| crystal | symmetry | case | theory | remark | result |
|---|---|---|---|---|---|
| Sb$_2$Se$_2$Te | R-3m | 2D slab, 2 layers | SevenNet-0+D3(BJ) (machine-learned potential) | - | cleaving energy 0.52 J/m² |
| Ga$_3$InS$_4$ | P3m1 | arsenic atom occupying a sulfur lattice site (site 2 of 4), 1 in 16 | r2SCAN+D3(BJ) | - | cell length a 3.677 Å; length of lattice vector c 15.42 Å; avg. dopant–NN distance (3 neighbors) 2.383 Å; relative change in volume per atom 0.099 % |
| GaSbTe3 | R3m | - | PBE+D3(BJ) | - | electronic density of states near the Fermi level (within about 0.2 eV) 0.326 states/eV per atom |
| AlGaInP$_3$ | Cm | (010) face, 6.0 Å film | DFT-PBE | - | ionization potential 5.46 eV |
| InAgSe$_2$ | P4/nmm | neutral antisite indium on the silver sublattice, 32-atom cell, from the pure elements | DFT-PBE | doubtful: it includes the strain energy of another functional's geometry | formation energy E$_f$ -0.89 eV |
| H$_2$Al$_2$SO$_3$ | - | neutral vacant oxygen site (site 3 of 3) in a sheet, 32-atom cell | DFT-PBEsol | doubtful | E$_{vac}$ − E$_{CBM}$ 0.98 eV |
| Ta$_2$N | P-31m | - | DFT-PBEsol | - | electronic density of states near the Fermi level (within about 0.2 eV) 0.347 states/eV per atom |
| Al$_3$Ga$_2$P$_2$As$_3$ | Imm2 | (100) face, 4.0 Å film | DFT-PBE | - | avg. NN distance r$_{NN}$ 2.352 Å; geometric slab thickness excluding atomic radii 2.748 Å; shortest interatomic distance d$_{min}$ 2.303 Å |
| SnZrBa$_2$O$_6$ | P4/mmm | indium atom occupying a barium lattice site, 12.5% In | DFT (LDA) | doubtful | maximum local spin moment 0.390 Bohr magnetons |
| Al$_4$Ni$_3$ | C2/m | (001) face, 4.5 Å film | vdW-DF-cx | - | electronic density of states near the Fermi level (within about 0.2 eV) 0.570 states/eV per atom |
| 3R-MoS$_2$ | - | 2D slab, 3 layers | r2SCAN+rVV10 | - | computed smallest valence-to-conduction band gap at the same k-point 1.730 eV |
| Sn$_2$GeSeTe$_2$ | P3m1 | (11-20) face, 6.4 Å film | HSE06@PBE | - | computed smallest valence-to-conduction band gap at the same k-point 1.212 eV |